Simulation summary

formula  symmetry  system  method  remark  result
magnesium boronitride (Mg3BN3)  P4/mmm, #123  Be-for-B substitution (Be_B), substitution level 1/8  SOGGA  doubtful  net magnetic moment of the simulation cell (spin only) 0.000 Bohr magnetons; largest on-site spin moment 0.000 Bohr magnetons
TaW4Mo4  I4/mmm  -  r²SCAN+SOC  doubtful: it includes the strain energy of another functional's geometry  E_form -0.07 eV atom⁻¹
Ti4MoCo3  P4/mmm, #123  -  r²SCAN+rVV10  -  electronic density of states near the Fermi level (within about 0.2 eV) 0.900 states/eV per atom
ZrIn2(001) surface  I41/amd, #141  thickness t = 6.8 Å  r²SCAN+SOC  -  workfunction 3.97 eV
CaY2AlO  P4/mmm, #123  -  optPBE-vdW  -  electronic density of states near the Fermi level (within about 0.4 eV) 0.448 states/eV per atom
Ba8Au2AgP  P2/m, #10  neutral Au vacancy (V_Au), 24 atoms per supercell, pure elements as reference  optB88-vdW  doubtful: it includes the strain energy of another functional's geometry  E_f 1.77 eV
monoclinic aluminium niobate  -  Ir-for-Nb substitution (Ir_Nb), 16.7% Ir doping  DFT (PBEsol)  -  net magnetic moment of the simulation cell (spin only) 2 Bohr magnetons
Sn2Si5(100) surface  C2/m, #12  H-terminated 16.4 Å slab  hybrid DFT (HSE06)  -  slab thickness between the outermost non-H nuclei 16.15 Å; closest contact distance among atoms other than hydrogen 2.329 Å
Pd2AgGa  P4/mmm  (110) surface, 8.2 Å film  PET-OMat-S (machine-learned potential)  -  surface energy σ 1.00 J/m^2
PbSnO3  R-3c  (11-20) surface, 11.6 Å film  hybrid DFT (HSE06)  -  E_vac − E_CBM 3.79 eV
VNi2Al  P4/mmm  (110) surface, 3.7 Å film  DFT (r2SCAN)  doubtful: the cells may be in different spin or electronic states, so their differences needn't come from the stated change  workfunction 4.53 eV
Sr3BiS4  I4/mmm  (100) surface, 12.0 Å film  r²SCAN+SOC  doubtful: it includes the strain energy of another functional's geometry  surface energy σ 0.39 J/m^2